{"compound": "AlN (wurtzite), Sr content 12.5% and Ge content 12.5% of cation sites", "system": "fully relaxed, single Al₃₆Sr₆Ge₆N₄₈ SQS", "method": "r2SCAN+rVV10", "open-circuit longitudinal sound velocity along the c axis [km s⁻¹]": 9.11}
{"compound": "zinc blende SiGe", "system": "Oᵢ-Oᵢ associate, ordered alloy phase, net charge 0", "method": "r²SCAN", "remark": "such values missed their lab check; one k-point can split like atoms by about 0.3 eV", "initial-state Ge 2p core-level binding energy shift relative to the pristine crystal for an atom 6.5 Å from the defect center [eV]": 0.08}
{"compound": "asymmetric 21.8° tilt grain boundary about [0001], (5 -8 3 0)/(1 -1 0 0) in hcp Ru", "method": "RPBE", "remark": "not checked against measurements", "grain boundary energy [J/m^2]": 1.87}
{"compound": "peroxide-type STH defect (q = +2) in a-InGaZnO (In/Ga/Zn = 3/1/1)", "system": "on atoms no more than a few Å from an O site at the VB top that originally had 1.87 Å Zn–O, 1.92 Å Ga–O and 2.03 Å In–O bonds", "method": "HSE06", "remark": "a learned potential made the glass; not checked against measurements, and a related check on crystals missed; a single hole may be bound too weakly; one site in one model", "correlation energy U [eV]": -0.23}
{"compound": "Sc-doped wurtzite GaN with Sc on 16.7% of cation sites", "system": "(0001) film, -2% biaxial strain, Ga₄₀Sc₈N₄₈ SQS cell, homogeneous polarization switching via the h-BN-like structure", "method": "r²SCAN", "spontaneous polarization P_s (half the switched charge along c) [μC/cm²]": 134.4}
{"compound": "monoclinic HfO2", "space_group": "P21/c", "system": "interstitial Co, in its lowest form at each charge", "method": "r²SCAN", "remark": "the supercell may bias an open shell's anisotropy; not checked against measurements", "minimum eigenvalue of the elastic dipole tensor P(q = +3), electron chemical potential at the VBM (positive for a defect that expands the host) [eV]": 1.4, "median eigenvalue of P_ij for q = +3 and E_F = E_v (positive = lattice expansion) [eV]": 9.9, "largest eigenvalue of the defect force-dipole tensor at charge +3, with the Fermi level at the valence band edge (positive when the defect expands the lattice) [eV]": 15.7}
{"compound": "gaseous NHF", "system": "name: fluorohydridonitrogen", "method": "PBE0-D3(BJ)//ωB97X-D3(BJ)", "remark": "not checked against measurements", "VIE [eV]": 12.21, "vertical electron affinity (VEA) [eV]": 0.32, "adiabatic electron affinity (optimised anion fragmented but still loosely held together) [eV]": 1.13, "E(neutral) − E(anion) at the optimised anion geometry (weakly bound fragments) [eV]": 3.87}
{"compound": "aqueous cleavage of the Si-B bond of Si(OH)3-BH3⁻ (a cluster model of boron-doped silicon) by HF2⁻", "system": "with 3 extra water molecules treated explicitly, 1 mol L⁻¹ etchant, direct pathway involving no adduct", "method": "r2SCAN-D4/SMD//B3LYP-D4", "remark": "this method missed its lab check; the change with temperature is unreliable; continuum solvation is poor at so high a charge", "log10 of the pseudo-first-order Eyring rate constant per bond in s⁻¹ at 80 °C and 1 mol/L etchant": -0.5}